Computed values

According to HSE06, the (110) facet of AuSnInSe₃ (gold tin indium selenide) in Cmcm (film thickness 11.5 Å) has a specific surface energy of 0.27 J/m^2.

According to LDA, the (111) facet of fluorite-type Ga₂Au (film thickness 7.0 Å) (remark: doubtful: it includes the strain energy of another functional's geometry) has a specific surface energy of 0.85 J/m^2.

At the LDA level, the (001) facet of K₂HgCl₄ (potassium mercury chloride) in C2/m (film thickness 6.9 Å) (remark: doubtful: it includes the strain energy of another functional's geometry) shows a specific surface energy of 0.14 J/m^2.

At the r2SCAN level, the (001) surface of BaCuBSe3 in C2/m (7.1 Å film) shows a specific surface energy of 0.17 J/m^2.

According to MACE-MPA-0 (machine-learned potential), the (001) facet of ScFe₄P₂ (scandium iron phosphide) in P4₂/mnm (film thickness 3.5 Å) has a specific surface energy of 2.13 J/m^2.

At the r2SCAN level, the (110) facet of Sc-Hf-Rh-Co compound ScHfRhCo in F-43m (film thickness 11.2 Å) shows a specific surface energy of 1.90 J/m^2.

According to rev-vdW-DF2, the (11-20) facet of Pt-Ag-Cu compound PtAg₂Cu₄ in R3m (film thickness 6.8 Å) (remark: doubtful: it includes the strain energy of another functional's geometry) has a specific surface energy of 1.56 J/m^2.

At the PBEsol level, the (001) facet of FrRb₂TaTe₄ (francium rubidium tantalum telluride) in I-42m (film thickness 9.2 Å) shows a specific surface energy of 0.13 J/m^2.

According to HSE06, the (100) facet of Sn₂SbSe₄ in Fdd2 (film thickness 10.4 Å) (remark: doubtful: it includes the strain energy of another functional's geometry) has a specific surface energy of 0.20 J/m^2.

According to BEEF-vdW, the (10-10) facet of Sn₄Pb₂S₃Se₃ in P-3m1 (film thickness 3.6 Å) (remark: doubtful: it includes the strain energy of another functional's geometry) has a specific surface energy of 0.36 J/m^2.

At the r2SCAN level, the (11-20) facet of MgZn₂P₂ (magnesium zinc phosphide) in P-3m1 (film thickness 3.9 Å) shows a specific surface energy of 0.75 J/m^2.

At the r²SCAN+D3(BJ)+SOC level, the (010) surface of Al5PAsSb3 in Imm2 (4.2 Å film) (remark: doubtful: it includes the strain energy of another functional's geometry) shows a specific surface energy of 0.70 J/m^2.

According to HSE06, the (10-10) surface of Nb2FeGa3 in P63/mmc (4.4 Å film) (remark: doubtful: it includes the strain energy of another functional's geometry) has a specific surface energy of 1.76 J/m^2.

At the PBEsol level, the (0001) facet of Bi₂S₃ (bismuth sulfide) in R-3c (film thickness 6.2 Å) shows a specific surface energy of 0.38 J/m^2.

At the LDA level, the (11-20) facet of Sr-Mg-Pd compound SrMgPd₂ in R-3m (film thickness 6.8 Å) (remark: doubtful: it includes the strain energy of another functional's geometry) shows a specific surface energy of 1.06 J/m^2.

According to HISS, the (100) facet of GaZn₂NO₂ in Cmc2₁ (film thickness 9.6 Å) (remark: doubtful: it includes the strain energy of another functional's geometry) has a specific surface energy of 0.88 J/m^2.